Computed values

substitutional silicon on the hafnium site in a monoclinic HfO2(010) capacitor with two Mo(110) electrodes and 5.6 extra oxygen atoms per square nanometer, 7-fold O-coordinated site in m-HfO2, 3.1 Å from the electrode's outermost plane at interface 1, 9.4×10¹³ cm⁻² by LAK (remark: one site in one model; includes another atom's leaving its site) -> number of Bader electrons that the electrode gains from the defect -0.10, Bader charge of the Si atom 3.32 e
unsupported (0001) nanosheet of 4 cation layers taken from the wurtzite polymorph of AlN (P6_3mc), (2×2) cell, OH⁻(ads) on the (+) face, H⁺(ads) on the (−) face, 3 of each per 33 Å² by r²SCAN+rVV10 (remark: not checked against measurements) -> mean bond length of N bound to 3 cations (at the polarization's negative face) 1.81 Å, mean Bader charge of N bound to 3 cations (at the polarization's negative face) -2.36 e, mean bond length of NH bound to 3 cations (at the polarization's negative face) 1.90 Å, mean Bader charge of NH bound to 3 cations (at the polarization's negative face) -1.63 e
N2 on the Co/Si-terminated CoSi(100) surface at an initial Si adatom coverage of 15.4 nm⁻², slab area 1.17 × 10⁻¹⁴ cm² per cell by r²SCAN+rVV10//rev-vdW-DF2 (remark: the same calculation in rev-vdW-DF2 missed its lab check on clean surfaces; the slab's lower magnetic state isn't used; it binds differently on the clean surface) -> change in adsorption energy from the clean surface (positive if weaker) 0.97 eV
gas-phase dissociation V(O)Me⁻ → VO + CH3⁻ by ωB97M-V//ωB97X-D3(BJ) (remark: not checked against measurements) -> dissociation energy at 0 K 3.53 eV
clean C54-TiSi2(001), surface Ti atom (bonded to H and 8 Si, and to C and Ru of the adsorbate; level with the adsorbate-free surface's top heavy atom; one of 2 alike) beside intact adsorbed RuCp2, areal coverage of 0.64 per square nanometer by PBEsol ΔSCF on r²SCAN+rVV10 geometries (remark: its lab check passed, but had no case like this; the thin slab distorts; the surface is metastable, as it has a lower form; partly dissociated, with a bond stretched by over 18%) -> core-level Ti 2p3/2 binding-energy shift (relative to the substrate's own line) 0.50 eV
hydroxyl-covered (0001) face of alpha-Al2O3 with 15.3 bridged OH groups/nm², band of the twist of SiH2 bonded to Cl and O (mixed with the bend of OH bonded to two Al; one mode per cell) at the reacting site after the step O-H* + SiH2Cl2 → O-SiH2Cl* + HCl, computational cell 1.4 nm² in area by r²SCAN+rVV10 (remark: the product may have lower forms) -> share of the named motion in the band 53 %
c-boron nitride, Mg interstitial by DFT (r2SCAN) -> distance from the Mg atom to its nearest neighbour, N (charge +1) 1.77 Å, distance from the Mg atom to its nearest neighbour, N (charge 0) 1.75 Å
H interstitial near the amorphous Al2O3/amorphous InGaZn4O7 interface, z = 3.9 Å into a-InGaZn4O7 (z = 0 at interface 2), nearest bonded atoms 1 O at q = +1, 1 In and 1 Zn at q = -1 by TASK (remark: one site in one model; includes a wider rearrangement of the stack; its depth differs with its charge; the same calculation in HSE06 missed its lab check) -> effective correlation energy U (charge 0) -3.21 eV
wurtzite ZnO with Cd on 25% of the cation sites, (0001) film at +1% biaxial strain, one quasi-random Zn36Cd12O48 cell, single domain by r²SCAN+rVV10 (remark: this method missed its lab check) -> piezoelectric constant d33,f of a clamped film (along its normal) 9.76 pm/V
a-InGaZnO (In:Ga:Zn = 2:1:2), O atom (of a hydroxyl; neighbours Zn at 2.10 Å (which has 4 O), In at 2.19 Å (6 O), In at 2.19 Å (5 O); H at 0.995 Å; 0.99 Å from the defect) at interstitial H (charge -1; as a hydroxyl; nearest metals In at 2.6 Å, Zn at 2.7 Å, In at 2.7 Å, In at 2.7 Å and In at 2.8 Å) by r²SCAN ΔSCF (remark: a learned potential made the glass; it may ionize in a larger cell; metals trap two of the electrons, and in HSE06 such forms are almost never as stable as charge +1; includes a lasting rearrangement of the glass; without the cell's charged background, about 0.2 eV higher per unit of positive charge) -> core-level O 1s binding-energy shift (relative to its element's mean in the defect-free film) 1.08 eV
polar orthorhombic (space group No. 29) ZrO2 co-substituted with Gd (6.25% of cation sites) and Ce (3.12% of cation sites) plus compensating O-site vacancies (1.56% of O sites), unstressed, one Zr29Gd2CeO63 SQS, uniform polarization inversion, polar → tetragonal → reversed polar by DFT (LDA) (remark: not checked against measurements) -> switching barrier 26.1 meV per formula unit, energy of the reversed state relative to the start, with the dopants left in place 23.7 meV per formula unit, spontaneous polarization (half the charge switched along c) 44.5 μC/cm²
Zr-substituted anatase TiO2 (1 Zr on Ti sites per 16 formula units), unstressed P-4m2 structure by DFT-PBEsol (remark: not checked against measurements) -> lowest zone-center optical phonon (48-atom cell, no LO-TO splitting) 62 cm-1, highest zone-center optical phonon (48-atom cell, no LO-TO splitting) 837 cm-1
a-InGaZnO (In:Ga:Zn = 1:1:2), O atom (bonded to 2 In, 1 Ga and 1 Zn at 1.84 to 2.35 Å), defect-free, melt-quenched sample 3 by DFT (r2SCAN) (remark: such values missed their lab check; a learned potential made the glass) -> quadrupole coupling C_Q of ¹⁷O -2.76 MHz, field-gradient asymmetry η 0.16
first transition state in the aqueous cleavage of the Ge-Ge bond of GeH(OH)2-GeH3 (a cluster model of germanium) by F⁻, 3 further explicit waters, etchant at 1 mol/L, associative path; at this point: Ge-F forms by ωB97M-V/SMD//B3LYP-D4 -> Ge-Ge Wiberg bond order (bond to the leaving group) 0.95, intrinsic atomic orbital charge on the central Ge 1.04 e, intrinsic atomic orbital charge on the leaving Ge 0.27 e, Ge-F Wiberg bond order (forming bond) 0.11
acac loss from adsorbed SiH3OC(CH3)(CHC(CH3)(O)), giving acac* + SiH3*, on Ni/Si-terminated NiSi(111), acac: acetylacetonate by r²SCAN+rVV10//rev-vdW-DF2 (remark: the same calculation in rev-vdW-DF2 missed its lab check) -> energy of the transition state relative to the gas-phase reactant -2.13 eV
a-InGaZnO (In:Ga:Zn = 2:1:1), O atom (bonded to 2 In and 2 Zn; 2.43 Å from the defect) at interstitial H (charge -1; as H on metal; nearest metals Zn at 1.7 Å, Zn at 1.8 Å, In at 2.1 Å, In at 3.1 Å and In at 3.3 Å) by LAK on r²SCAN geometries (remark: such values missed their lab check; a learned potential made the glass; usually not the lowest form at this charge) -> quadrupole coupling C_Q of ¹⁷O 1.56 MHz